Computed values

RPBE-D3//r²SCAN+rVV10 gives Si2Cl6 adsorbed on hydroxylated wurtzite ZnO(0001) with 5.6 bridging OH per nm² (coverage 0.92 × 10¹⁴ cm⁻², molecular state) (remark: not checked against measurements; the slab has an unscreened polarization field; at best metastable, as a reacted form is lower in r2SCAN+rVV10; a bond of the surface opens) an adsorption energy (negative if bound) of -1.92 eV. RPBE-D3//r²SCAN+rVV10 gives SiF4 on hydroxylated β-Ga2O3(010) with 5.8 nm⁻² terminal and 5.8 nm⁻² bridging OH (coverage 0.73 × 10¹⁴ cm⁻², molecular state) (remark: not checked against measurements; a bond of the surface opens) an adsorption energy (negative if bound) of -1.25 eV. r²SCAN+rVV10 predicts that CoCp2 adsorbed on bare β-Si3N4(0001) (coverage 0.67 × 10¹⁴ cm⁻², molecular state) (remark: not checked against measurements; partly dissociated, with a bond stretched by over 18%; the surface is metastable, as it has a lower form) has an adsorption energy (negative if bound) of -4.04 eV. optB88-vdW//rev-vdW-DF2 gives N2H4 adsorbed on Mo(321) precovered with 5.4 I per nm² (1.11 nm² cell) (remark: the same calculation in rev-vdW-DF2 missed its lab check on clean surfaces) an adsorption energy E_ads (negative = bound) of -1.30 eV and a change in adsorption energy relative to the clean surface (positive = weaker binding) of 0.55 eV. optB88-vdW//rev-vdW-DF2 predicts that N2 adsorbed on the Rh(111) surface with 1.9 preadsorbed Cp ligands per nm² (supercell area of 1.57 nm²) (remark: the same calculation in rev-vdW-DF2 missed its lab check on clean surfaces) has an adsorption energy E_ads (negative = bound) of -0.64 eV. ωB97M-V//r²SCAN+rVV10 gives SiH3(NMe2) adsorbed on fluorinated hexagonal La2O3(0001), with 15.0 F per nm² (coverage 0.83 × 10¹⁴ cm⁻², molecular state) (remark: not checked against measurements; one of several forms of this termination; the surface is metastable, as it has a lower form) an adsorption energy (negative if bound) of -1.05 eV. RPBE//rev-vdW-DF2 predicts that cyclo[CH(SiI3)CHCHCHCH] adsorbed on Si-terminated ZrSi2(021) (axes c < a < b) (remark: the same calculation in rev-vdW-DF2 missed its lab check) has an adsorption energy E_ads (negative = bound) of 0.05 eV and a formation energy relative to HI(g), SiH4(g), CH4(g) and H2(g) of 4.92 eV. ωB97M-V//r²SCAN+rVV10 predicts that O3 adsorbed on F-bearing α-quartz SiO2(0001) (9.7 F per nm²) (coverage 0.70 × 10¹⁴ cm⁻², molecular state) (remark: not checked against measurements) has an adsorption energy (negative if bound) of -0.20 eV. rev-vdW-DF2 predicts that N2O on CO-precovered Ru(0001) (9.8 CO/nm²) (supercell area of 1.02 nm²) (remark: this method missed its lab check on clean surfaces) has an adsorption energy E_ads (negative = bound) of -0.82 eV. r²SCAN+rVV10 gives MoO2Cl2 adsorbed on a bare GaP(110) slab (coverage 0.80 × 10¹⁴ cm⁻², molecular state) (remark: this method missed its lab check) an adsorption energy (negative if bound) of -1.65 eV. ωB97M-V//r²SCAN+rVV10 gives HBr adsorbed on 4H-SiC(000-1) with monolayer H termination of the top C atoms (coverage 1.02 × 10¹⁴ cm⁻², molecular state) (remark: not checked against measurements) an adsorption energy (negative if bound) of -0.19 eV. r²SCAN+rVV10 gives acetylacetone (enol) adsorbed on bare amorphous HfO2 (coverage 0.84 × 10¹⁴ cm⁻², molecular state) (remark: not checked against measurements; one small patch, and a learned potential made the glass; at best metastable, as a reacted form is lower in r2SCAN+rVV10) an adsorption energy (negative if bound) of -2.39 eV.